Computed values

crystal; symmetry; system; theory; result
ThHf2O6; #12; -; MACE-MPA-0 (machine-learned potential); formation energy -3.81 eV per atom
Y2CdSe4; P3m1; at 1 GPa; revTPSS; volume 33.0 Å³ per atom